barium diazenide [C2/c] by PBE+D4 → density of states within about 0.2 eV of the Fermi level 0.501 states/eV per atom
TaWHf2O8 [Cmmm] by LDA → volume 11.7 Å³ per atom
silver chromium disulfide [R3m], +1% axial strain in the [0001] direction by r2SCAN+rVV10 → net moment 0.75 μB per atom
Ti2Ga2SnGe [P4mm], -1.2% biaxial strain in the (001) plane by GGA-PBEsol → lattice constant a 3.986 Å, lattice constant c 6.526 Å, density 6.831 g/cm³, mean distance to the nearest neighbour 2.647 Å, shortest distance from Sn to its first shell of neighbours 2.602 Å, longest distance from Sn to its first shell of neighbours 2.872 Å
Li5NaP2 [P3m1], +2% equibiaxial strain in (0001) by GW (G0W0@PBE) → calculated smallest direct gap 2.614 eV
2H-carborundum [P63mc], -0.75% equibiaxial strain in (0001) by GGA-PBEsol → energy relative to the unstrained cell 2.606 meV/atom, mean in-plane stress, positive in tension -4.651 GPa
HfWO4 [Pc] by GGA-PBE → density 10.11 g/cm³, mean distance to the nearest neighbour 1.994 Å, lattice constant a 5.211 Å, lattice constant b 4.930 Å, lattice constant c 5.519 Å, β of the conventional cell 99.00 °
Ti3Hf2C2N3 [I4/mmm], +2.4% biaxial strain in the (001) plane, other dimensions held by GGA-PBE → mean distance to the nearest neighbour 2.128 Å, shortest distance from C to its first shell of neighbours 2.162 Å, longest distance from C to its first shell of neighbours 2.391 Å
GaIn3Se4 [P3m1], +0.75% axial strain in the [1-100] direction by PBE+D3(BJ) → mean transverse strain -0.183 %
Ge2ZrTiO6 [Fm-3m] by r²SCAN (remark: doubtful) → hole mass (harmonic mean over directions) 1.564 m_e
TiOsP [P-62m], -2% biaxial strain in the (10-10) plane by PET-OMat-S (machine-learned potential) → energy relative to the unstrained cell 14.97 meV/atom, mean in-plane stress, positive in tension -8.827 GPa
gallium(II) selenide, two-dimensional crystal, biaxial strain ε_∥ = +0.75% by PBE0@PBE → electron affinity 3.28 eV
Li7NbO6 [R3], -1% biaxial strain in the (0001) plane by PET-OMat-S (machine-learned potential) → volume 9.4 Å³ per atom
rock-salt niobium(IV) carbide by PET-OMat-S (machine-learned potential) (remark: without LO-TO splitting) → top optical phonon 476 cm⁻¹ [experiment: zone-centre TO phonon 17 THz, or 567 cm⁻¹ (zone-centre optical mode, TO and LO not distinguished)]
rhodium sesquioxide [R-3c], ε_biax = +3% in the (0001) plane, all other strains zero by GGA-PBE → mean electron mass 2.15 electron masses
ThCr2Si2-type Ni2BaAs2, external pressure of 1.5 GPa by RPBE → density of states within about 0.2 eV of the Fermi level 0.771 states/eV per atom
Rh9Mo [P-6m2] by PET-MAD-S 1.6 (machine-learned potential) → energy of formation -0.02 eV per atom
HfSnSSe3 [P3m1], +1% biaxial strain in the (0001) plane by PBE+D3(BJ) → volume 24.5 Å³ per atom
Al2Cu4Ni [R3m] by PET-OMat-S (machine-learned potential) → bulk modulus 127 GPa
NbTa2TiN4 [R3m] by PET-MAD-S 1.6 (machine-learned potential) → volume 10.5 Å³ per atom
Ga4TeSe3 [P2/m], +4.5% biaxial strain in the (001) plane, other dimensions held by PBE+D3 (remark: doubtful: the gap is so narrow that the bands may be crossed or inverted) → calculated band gap 0.09 eV
RuHfSr2O6 [I4/m], +2% equibiaxial strain in (001) by GGA-PBE → net moment 0.20 μB per atom
Li2GeWO6 [P4/m] by revPBE (remark: doubtful) → hole mass (harmonic mean over directions) 2.049 m_e
SnPbBa2O6 [P4/mmm], +0.5% axial strain in the [110] direction by r2SCAN+D3(BJ) (remark: doubtful: the average over energy may be far from the value at the Fermi level itself, and can even change the other way) → density of states within about 0.2 eV of the Fermi level 0.187 states/eV per atom